crystal  space group  system  method  remark  result
PrAgPb  P63mc  holes  r2SCAN with spin–orbit coupling  The undoped crystal's own electrons and holes change the coefficient by 10 μV/K or more up to 10²⁰ per cm³ at 300 K, up to 10²⁰ at 600 K and up to 10²⁰ at 900 K, and the second set's often at heavier doping and lower temperature too. Those values, of which some even have their sign reversed, hang on the overlap, and on giving electrons and holes the same relaxation time. r2SCAN can close a real gap. In the DFT code and without spin-orbit coupling, HSE06 gives these bands no gap  thermopower at 300 K for a doping level of 1e+18 cm⁻³ -23 μV/K; thermopower at 300 K for a doping level of 1e+19 cm⁻³ -23 μV/K; thermopower at 300 K for a doping level of 1e+20 cm⁻³ -20 μV/K; thermopower at 300 K for a doping level of 1e+21 cm⁻³ 14 μV/K
Ca₂ZrTiSi₂O₁₀  P1̄, no. 2  p-type conduction  r2SCAN with spin–orbit coupling  -  thermopower at 300 K for a doping level of 1e+18 cm⁻³ 696 μV/K; thermopower at 300 K for a doping level of 1e+19 cm⁻³ 498 μV/K; thermopower at 300 K for a doping level of 1e+20 cm⁻³ 303 μV/K; thermopower at 300 K for a doping level of 1e+21 cm⁻³ 138 μV/K
rhombohedral alite (Ca₃SiO₅)  -  electrons as charge carriers  r2SCAN with spin–orbit coupling  -  thermopower at 300 K for a doping level of 1e+18 cm⁻³ -401 μV/K; thermopower at 300 K for a doping level of 1e+19 cm⁻³ -211 μV/K; thermopower at 300 K for a doping level of 1e+20 cm⁻³ -68 μV/K
Na₃BO₃  P2₁/c, no. 14  p-type conduction  r2SCAN with spin–orbit coupling  The holes are so heavy that they may hop rather than move in bands, which the calculation assumes  thermopower at 300 K for a doping level of 1e+18 cm⁻³ 768 μV/K; thermopower at 300 K for a doping level of 1e+19 cm⁻³ 570 μV/K; thermopower at 300 K for a doping level of 1e+20 cm⁻³ 372 μV/K; thermopower at 300 K for a doping level of 1e+21 cm⁻³ 180 μV/K
LiSr₂NH₂  Pnma, no. 62  electrons as charge carriers  HSE06 with spin–orbit coupling  -  thermopower at 300 K for a doping level of 1e+18 cm⁻³ -636 μV/K; thermopower at 300 K for a doping level of 1e+19 cm⁻³ -438 μV/K; thermopower at 300 K for a doping level of 1e+20 cm⁻³ -243 μV/K; thermopower at 300 K for a doping level of 1e+21 cm⁻³ -83 μV/K
In2(CN2)3  R-3c  electrons  HSE06 with spin–orbit coupling  -  thermopower at 300 K for a doping level of 1e+18 cm⁻³ -477 μV/K; thermopower at 300 K for a doping level of 1e+19 cm⁻³ -282 μV/K; thermopower at 300 K for a doping level of 1e+20 cm⁻³ -112 μV/K; thermopower at 300 K for a doping level of 1e+21 cm⁻³ -28 μV/K
Ge(SeO3)2  P21/c  electrons  HSE06 with spin–orbit coupling  -  thermopower at 300 K for a doping level of 1e+18 cm⁻³ -493 μV/K; thermopower at 300 K for a doping level of 1e+19 cm⁻³ -297 μV/K; thermopower at 300 K for a doping level of 1e+20 cm⁻³ -123 μV/K; thermopower at 300 K for a doping level of 1e+21 cm⁻³ -34 μV/K
Hf₃O₃N₂  Cm, no. 8  electrons as charge carriers  r2SCAN with spin–orbit coupling  -  thermopower at 300 K for a doping level of 1e+18 cm⁻³ -589 μV/K; thermopower at 300 K for a doping level of 1e+19 cm⁻³ -391 μV/K; thermopower at 300 K for a doping level of 1e+20 cm⁻³ -199 μV/K; thermopower at 300 K for a doping level of 1e+21 cm⁻³ -42 μV/K